| Compound | Case | Method | Remark | ΔEB(Al 2p3/2) relative to the substrate line [eV] | Initial-state Al 2p3/2 chemical shift referenced to the substrate signal [eV] | Screening component of the substrate-referenced aluminum 2p3/2 binding-energy shift [eV] |
|---|---|---|---|---|---|---|
| Al2O3 (amorphous, 7.2 surface F per nm²) | surface Al atom (bonded to F and 4 O, and to O of the adsorbate; 1.7 Å below the adsorbate-free surface's top heavy atom) beside intact adsorbed EtOH, at a coverage of 0.90/nm² | r²SCAN ΔSCF on r²SCAN+rVV10 geometries | its lab check passed, but had no case like this; one small patch, and a learned potential made the glass; the surface is metastable, as it has a lower form | 0.71 | 0.53 | 0.18 |